Calculated properties

crystal, symmetry, case, theory, minimum optical phonon frequency ω_min at the Γ point (imaginary modes negative) [cm⁻¹]
TiTaNbAl, F-43m, on the lattice of TiTaMoAl, SOGGA, 154.6